r²SCAN gives tetragonal WAs (I4_1md) (cell parameters taken from TaAs) a density of states within about 0.2 eV of the Fermi energy of 0.643 states/eV per atom and a mean magnitude of the group velocity on the Fermi surface of 3.994 10⁵ m/s.